DFT results

We ran r2SCAN+rVV10 on the band of the symmetric C-H stretch of CH3 bonded to Si (3 modes per cell) at the reacting site before the step O-SiMe3* + AlMe2(OiPr) → O-AlMe(OiPr)* + SiMe4 (earlier: SiMe3(NMe2) binds at O-H and loses NMe2 as HNMe2) on α-cristobalite SiO2(101) surface with 4.9 single silanol groups per nm² (1.6 nm² cell) (remark: not checked against measurements) and found that its infrared intensity (per cell, field normal to the surface) is 2.1 km/mol.